| Formula | Symmetry | System | Method | Volume [Å³ per atom] |
|---|---|---|---|---|
| B2AsP | P3m1, no. 156 | (3,3) superlattice | GFN1-xTB (tight binding) | 12.5 |